Formula & Case & Theory & Remark & 0 K thermochemical threshold energy [eV] \\
\hline
gas-phase dissociative electron attachment e⁻ + Ti(OMe)3 → Ti(OMe)2 + OCH3⁻ & - & B2GP-PLYP-D3(BJ)//ωB97X-D3(BJ) & not checked against measurements & 3.15 \\
gas-phase dissociative electron attachment e⁻ + SiH(NHMe) → SiH⁻ + NHMe & - & B2GP-PLYP-D3(BJ)//ωB97X-D3(BJ) & not checked against measurements & 3.14 \\
the gas-phase ion-pair formation e⁻ + Cu(thd) → Cu⁺ + thd⁻ + e⁻ & thd: 2,2,6,6-tetramethyl-3,5-heptanedionato & r²SCAN-D4//ωB97X-D3(BJ) & not checked against measurements & 8.98 \\
dissociative ionization of gaseous WHCl5 into WCl5 + H⁺ + 2 e⁻ by electron impact & - & B2GP-PLYP-D3(BJ)//ωB97X-D3(BJ) & not checked against measurements & 14.90 \\
gas-phase dissociative ionization e⁻ + BCl2(NMe3) → BCl2⁺ + NMe3 + 2 e⁻ & - & ωB97M-V//ωB97X-D3(BJ) & not checked against measurements & 8.63 \\
the gas-phase dissociative electron attachment e⁻ + Ru(acac)(CO)2 → Ru(CO)2⁻ + acac & acac: acetylacetonato & ωB97M-V//ωB97X-D3(BJ) & not checked against measurements & 3.22 \\
the gas-phase dissociative electron attachment e⁻ + CoCl2(AsH3) → CoCl2⁻ + AsH3 & - & PBE0-D3(BJ)//ωB97X-D3(BJ) & not checked against measurements & -1.82 \\
gas-phase ion-pair formation e⁻ + RhCp(CNMe) → Rh(CNMe)⁺ + Cp⁻ + e⁻ & CNMe: methyl isocyanide & ωB97M-V//ωB97X-D3(BJ) & not checked against measurements; a ground state's spin is unsure & 7.49 \\
dissociative electron capture by gaseous Ir(O)H to give IrH⁻ and atomic oxygen & - & r²SCAN-D4//ωB97X-D3(BJ) & not checked against measurements & 3.84 \\
gas-phase ion-pair formation e⁻ + Nb(NtBu)(NEt2)2 → Nb(NtBu)(NEt2)⁻ + NEt2⁺ (rearranged) + e⁻ & - & PBE0-D3(BJ)//ωB97X-D3(BJ) & not checked against measurements; a ground state's spin is unsure & 8.34 \\
the gas-phase dissociative ionization e⁻ + BrCN → CN + Br⁺ + 2 e⁻ & parent molecule: cyanogen bromide & PBE0-D3(BJ)//ωB97X-D3(BJ) & - & 15.72 \\
electron-impact ion-pair formation from gas-phase GaHF giving GaH⁺ and F⁻ & - & PBE0-D3(BJ)//ωB97X-D3(BJ) & not checked against measurements & 9.14 \\